When the (001) facet of Ni2Cu5Zn4 intermetallic (I4/mmm) is calculated with RPBE (remark: relaxed again to a volume 8% larger than its try's), the RPBE ΔE_ads(*H) is 0.08 eV, the RPBE-calculated adsorption energy E_ads for CH3 is 1.01 eV and the RPBE-calculated ΔE_ads(H) − ΔE_ads(CH3) is -0.93 eV.
We ran RPBE on the (0001) surface of MgNb2B5 (R-3m) and found that its RPBE ΔE_ads(*H) is -0.07 eV, its RPBE-calculated adsorption energy E_ads for CH3 is 1.13 eV and its RPBE-calculated ΔE_ads(H) − ΔE_ads(CH3) is -1.20 eV.
When the (001) facet of MgMnSi (magnesium manganese silicide) (P4/nmm) is calculated with RPBE, the RPBE ΔE_ads(*H) is 0.01 eV, the RPBE-calculated adsorption energy E_ads for CH3 is 0.85 eV and the RPBE-calculated ΔE_ads(H) − ΔE_ads(CH3) is -0.84 eV.
When the (010) facet of Ir4In3GaB2 (iridium indium gallium boride) (C2) is calculated with RPBE, the RPBE ΔE_ads(*H) is -0.16 eV, the RPBE ΔE_ads(*S) is -0.92 eV and the RPBE adsorption energy difference E_ads(H) − E_ads(S) is 0.76 eV.
When the (100) facet of ZrNbSnSb (zirconium niobium tin antimonide) (P21) is calculated with RPBE, the RPBE ΔE_ads(*H) is -0.32 eV.
When the (101) facet of YbPtSi (ytterbium platinum silicide) (Pnma) is calculated with RPBE, the RPBE ΔE_ads(*H) is -0.27 eV, the RPBE-calculated adsorption energy E_ads for CH3 is 0.68 eV and the RPBE-calculated ΔE_ads(H) − ΔE_ads(CH3) is -0.95 eV.
When the (01-11) facet of ZrCu2P2 (zirconium copper phosphide) (P-3m1) is calculated with RPBE, the RPBE ΔE_ads(*H) is 0.75 eV.
When the (110) surface of Mo5Ge3 (I4/mcm) is calculated with RPBE, the RPBE ΔE_ads(*H) is -0.48 eV.
When the (001) surface of MgZrCu2Sn2 (P-4m2) is calculated with RPBE, the RPBE ΔE_ads(*H) is -0.76 eV.
When a (110)-oriented L21 Cu2InNd surface is calculated with RPBE, the RPBE ΔE_ads(*H) is -0.63 eV, the RPBE-calculated adsorption energy E_ads for CH3 is 0.44 eV and the RPBE-calculated ΔE_ads(H) − ΔE_ads(CH3) is -1.07 eV.
We ran RPBE on the (111) facet of Cu3FeSe4 (copper iron selenide) (P-43m) and found that its RPBE ΔE_ads(*H) is 0.09 eV, its RPBE ΔE_ads(*S) is 0.28 eV and its RPBE adsorption energy difference E_ads(H) − E_ads(S) is -0.19 eV.
We ran RPBE on a (11-22)-oriented NiAs-type FeSb surface and found that its RPBE ΔE_ads(*H) is 0.09 eV, its RPBE-calculated adsorption energy E_ads for CO is -1.09 eV and its RPBE-calculated ΔE_ads(H) − ΔE_ads(CO) is 1.17 eV.